First-principles data

- Y2FeGaO6 (P21/c), gap: HSE06, wavelength: 256, period: 103, width: 31, height: 155: Meep, on r²SCAN+U with the gap of HSE06 polarization extinction ratio (PER) of the wire grid at 256 nm 10.6 dB, wire-grid transmission for the passed polarisation at 256 nm 69 %